DFT results

We ran transition-state theory on ωB97M-V//r2SCAN+rVV10 on H2O adsorbed on a full inhibitor layer of trimethoxy(phenyl)silane (bound by SiPh(OMe)3 + H* → SiC8H11O2* + CH4O; 2.5 per nm²) on amorphous HfO2 film surface with an areal OH density of 6.7/nm² (1.19 nm² surface unit cell) (remark: r2SCAN+rVV10 missed its lab check on layers' densities and losses; one patch of a glass that a learned potential made) and found that its molecular desorption activation energy from the local Arrhenius slope at 250 °C is 0.71 eV, its base-10 logarithm of the rate constant for desorption of the intact molecule in s⁻¹ at 150 °C is 8.1, its base-10 logarithm of the rate constant for desorption of the intact molecule in s⁻¹ at 250 °C is 9.7, its base-10 logarithm of the rate constant for desorption of the intact molecule in s⁻¹ at 350 °C is 10.8 and its base-10 logarithm of the rate constant for desorption of the intact molecule in s⁻¹ at 450 °C is 11.6.